Computed values

Formula, Symmetry, System, Theory, Remark, Result
Zr₂GaN, No. 166, -, r2SCAN, -, V/N 16.1 Å³/atom
Pb₂SnS₃, No. 71, "biaxial ε∥ = +1%, (010) plane", HSE06, -, maximum first-shell bond length around lead 3.030 Å; lattice strain perpendicular to the (010) planes -0.251 %
Ba₂TiNbO₆, No. 225, -, PBEsol, -, bulk modulus B 181 GPa
Mg2Al2S3Te2, P-3m1, at 4.5 GPa, r2SCAN+D4, -, V/N 21.9 Å³/atom
Hf₃TiN₄, No. 47, -, PBEsol, -, intrinsic resistivity at 300 K 17.1 μΩ-cm
BaRuFeO6, P312, -, PBEsol, doubtful, V/N 13.8 Å³/atom
MgZn₂Hg₂Te₅, No. 44, -, r2SCAN+rVV10, doubtful: it includes the strain energy of another functional's geometry, ΔHf -0.46 eV/atom
Pt₅GaP, No. 123, uniaxial strain ∥ [110]: -1.5%, r2SCAN, -, average Poisson strain 0.432 %
Ga₂N, No. 166, -, PET-MAD-S 1.6 (machine-learned potential), -, V/N 12.8 Å³/atom
BiGaO₂S, No. 99, -, rVV10, -, θD from the mean sound velocity 313.3 K
monoclinic zinc tungstate, -, -, r2SCAN, -, calculated E_gap 3.29 eV
LaLu3Se4F4, Imm2, on the lattice of LaLu3S4F4, PBEsol, -, calculated E_gap 1.42 eV